Calculated properties

r2SCAN+rVV10 gives hexagonal BaCuBi in P6_3/mmc, No. 194 a plasmonic quality −ε1/ε2 at 532 nm of 0.00, a reflectance at 532 nm of 48 %, a transmittance of daylight through a film 10 nm thick of 28 % and a contrast of the reflectance between polarisations at 532 nm of 12 points. r²SCAN gives hexagonal MgRh6P4 in P-6m2, No. 187 a plasmonic quality −ε1/ε2 at 532 nm of 0.00, a reflectance at 532 nm of 45 %, a transmittance of daylight through a film 10 nm thick of 26 % and a contrast of the reflectance between polarisations at 532 nm of 9 points.